Crystal	Case	Method	Transition-state C–H bond length for the bond being broken [Å]	H–O distance in the transition state, forming bond [Å]	ν_imag of the transition state (magnitude, slab frozen) [cm⁻¹]	Transition-state net Bader charge of the adsorbate [e]	Zero-point vibrational energy correction to the forward reaction barrier [eV]
reaction Ir(EtCp)(CO)2* + O* → Ir(cyclo[C(CHCH3)CHCHCHCH])(CO)2* + OH* on Ir(111) precovered with 7.4 O per nm²	surface cell area 1.61 nm²	rev-vdW-DF2	1.33	1.28	1182	-0.49	-0.16